DFT results

At the rSCAN level, fcc copper shows a density of states within about 0.2 eV of the Fermi energy of 0.283 states/eV per atom and an average Fermi velocity of 11.54 10⁵ m/s.
According to BEEF-vdW, Ti2CN in I41/amd has a density of states within about 0.2 eV of the Fermi energy of 0.325 states/eV per atom.
At the DFT-LDA level, Ga$_{3}$AlP$_{2}$Sb$_{2}$ in P3m1, no. 156 shows a density of states within about 0.2 eV of the Fermi energy of 0.051 states/eV per atom.
At the DFT (PBEsol) level, HgRhNiIn in F-43m (on the lattice of MgRhNiIn) shows a density of states within about 0.2 eV of the Fermi energy of 0.596 states/eV per atom, an average Fermi velocity of 4.804 10⁵ m/s and a largest atomic spin magnetic moment of 0.000 Bohr magnetons.
At the hybrid DFT (HSE06) level, MgLaNi$_{2}$P$_{2}$ in P-3m1, no. 164 shows a density of states within about 0.2 eV of the Fermi energy of 0.329 states/eV per atom, a G$_{Hill}$ of 66.04 GPa, an E$_{VRH}$ of 168.3 GPa, a c$_{11}$ of 236.0 GPa, a c$_{12}$ of 76.42 GPa and a c$_{13}$ of 81.79 GPa.
According to r2SCAN+rVV10, NbRhCo4 in F-43m has a density of states within about 0.2 eV of the Fermi energy of 0.981 states/eV per atom, a spin polarisation near the Fermi level of -54.41 % and a largest atomic spin magnetic moment of 1.890 Bohr magnetons.
At the HISS level, MnZnGa in P4/nmm, no. 129 shows a density of states within about 0.2 eV of the Fermi energy of 0.324 states/eV per atom, a spin polarisation near the Fermi level of -20.81 % and a largest atomic spin magnetic moment of 4.338 Bohr magnetons.
According to LDA+SOC, WGe in P2$_{1}$3, no. 198 (uniaxial [111] strain of -1.5%) has a density of states within about 0.2 eV of the Fermi energy of 0.610 states/eV per atom.
According to r2SCAN+SOC, BaPt$_{2}$As in I-42d, no. 122 (uniaxial [110] strain of -2%) (remark: doubtful) has a density of states within about 0.2 eV of the Fermi energy of 0.307 states/eV per atom.
At the MS-PBEl level, Rh$_{3}$Cu$_{2}$In in P4/mmm, no. 123 (keeping the Rh$_{3}$Zn$_{2}$In lattice) shows a density of states within about 0.2 eV of the Fermi energy of 0.916 states/eV per atom, a spin polarisation near the Fermi level of -28.71 % and a largest atomic spin magnetic moment of 0.797 Bohr magnetons.
According to PBEsol+SOC, V2O in P-3m1 has a density of states within about 0.2 eV of the Fermi energy of 0.703 states/eV per atom and an average Fermi velocity of 2.441 10⁵ m/s.
At the r2SCAN+D3(BJ) level, Sc2GaP in Cmcm shows a density of states within about 0.2 eV of the Fermi energy of 0.494 states/eV per atom.
According to DFT (r2SCAN), Nb$_{2}$Cr$_{3}$Mo in R-3m, no. 166 (+1% biaxial strain in (0001), no Poisson relaxation) has a density of states within about 0.2 eV of the Fermi energy of 1.083 states/eV per atom, a strain energy of 4.718 meV per atom and a mean in-plane stress σ$_{∥}$ (positive = tensile) of 4.934 GPa.
According to vdW-DF3-opt2, Sr$_{2}$N$_{2}$F in C2/c, no. 15 has a density of states within about 0.2 eV of the Fermi energy of 0.333 states/eV per atom.
At the DFT (r2SCAN) level, WPd$_{2}$ in Immm, no. 71 shows a density of states within about 0.2 eV of the Fermi energy of 0.539 states/eV per atom, an average Fermi velocity of 5.222 10⁵ m/s, a G$_{Hill}$ of 113.2 GPa, an E$_{VRH}$ of 296.9 GPa, a VRH Poisson's ratio of 0.311 and a v$_{L}$ (polycrystal) of 5.295 km s⁻¹.
At the rMS-RPBEl level, TiMoPd in P4/nmm, no. 129 shows a density of states within about 0.2 eV of the Fermi energy of 0.662 states/eV per atom.
At the HISS level, CaLaSi$_{2}$ in Cmcm, no. 63 shows a density of states within about 0.2 eV of the Fermi energy of 0.404 states/eV per atom.
At the DFT (PBEsol) level, HfCo2Ga in Fm-3m shows a density of states within about 0.2 eV of the Fermi energy of 0.436 states/eV per atom, an average Fermi velocity of 3.505 10⁵ m/s, a spin polarisation near the Fermi level of 60.25 % and a largest atomic spin magnetic moment of 0.565 Bohr magnetons.
According to optB88-vdW, ZnSnAsSb in R3m, no. 160 has a density of states within about 0.2 eV of the Fermi energy of 0.058 states/eV per atom.
According to DFT (PBEsol), ZnNiSb$_{2}$ in P-3m1, no. 164 has a density of states within about 0.2 eV of the Fermi energy of 0.398 states/eV per atom, an average Fermi velocity of 6.202 10⁵ m/s, a G$_{Hill}$ of 39.91 GPa, an E$_{VRH}$ of 104.3 GPa, a c$_{11}$ of 145.3 GPa and a c$_{12}$ of 70.70 GPa.
According to HSEsol, SbTe$_{5}$ in P2/m, no. 10 (remark: doubtful: the k-mesh, or the interpolation on it, may be too coarse) has a density of states within about 0.2 eV of the Fermi energy of 0.349 states/eV per atom.
According to DFT (r2SCAN), molybdenum monoarsenide (MoAs) in P-6m2, no. 187 has a density of states within about 0.2 eV of the Fermi energy of 0.429 states/eV per atom, an average Fermi velocity of 5.659 10⁵ m/s, a G$_{Hill}$ of 117.6 GPa, an E$_{VRH}$ of 293.9 GPa, a c$_{11}$ of 294.6 GPa and a c$_{12}$ of 107.5 GPa.
According to DFT (r2SCAN), In$_{3}$AlPSb$_{3}$ in P3m1, no. 156 (keeping the In$_{3}$AlPAs$_{3}$ lattice) has a density of states within about 0.2 eV of the Fermi energy of 0.054 states/eV per atom.
According to r2SCAN-L, NiCoO2 in R-3m (+2.4% biaxial strain in the (0001) plane) has a density of states within about 0.2 eV of the Fermi energy of 0.283 states/eV per atom, an average Fermi velocity of 3.088 10⁵ m/s, a strain energy of 9.805 meV per atom and a mean in-plane stress σ$_{∥}$ (positive = tensile) of 7.235 GPa.
At the AM05 level, SrCo$_{3}$Ga$_{2}$ in P6/mmm, no. 191 shows a density of states within about 0.2 eV of the Fermi energy of 1.256 states/eV per atom, a spin polarisation near the Fermi level of -56.51 % and a largest atomic spin magnetic moment of 0.599 Bohr magnetons.
According to AM05, VIr2Zn in P4/mmm (+1% biaxial strain in the (001) plane) has a density of states within about 0.2 eV of the Fermi energy of 0.753 states/eV per atom, an average Fermi velocity of 4.971 10⁵ m/s, a strain energy of 2.062 meV per atom and a mean in-plane stress σ$_{∥}$ (positive = tensile) of 2.578 GPa.
At the r2SCAN+D4 level, AISe (AgInSe$_{2}$) in R-3m, no. 166 ((11-20) plane strained biaxially by +0.75%) shows a density of states within about 0.2 eV of the Fermi energy of 0.218 states/eV per atom, an average Fermi velocity of 3.480 10⁵ m/s, a strain energy of 0.857 meV per atom and a mean in-plane stress σ$_{∥}$ (positive = tensile) of 0.816 GPa.
At the v2-sregTM level, Pd$_{7}$In in I4/mmm, no. 139 (uniaxial [100] strain of +1%) shows a density of states within about 0.2 eV of the Fermi energy of 1.228 states/eV per atom.
According to DFT-LDA, Ga3N2As in I-4m2 has a density of states within about 0.2 eV of the Fermi energy of 0.099 states/eV per atom.
At the DFT (PBEsol) level, Zn$_{3}$Si in Pmm2, no. 25 shows a density of states within about 0.2 eV of the Fermi energy of 0.297 states/eV per atom and an average Fermi velocity of 11.90 10⁵ m/s.
According to DFT-LDA, SrAuAl$_{3}$ in I4mm, no. 107 has a density of states within about 0.2 eV of the Fermi energy of 0.376 states/eV per atom.
According to hybrid DFT (HSE06), Hf$_{2}$ZrVN$_{4}$ in P-6m2, no. 187 has a density of states within about 0.2 eV of the Fermi energy of 0.381 states/eV per atom.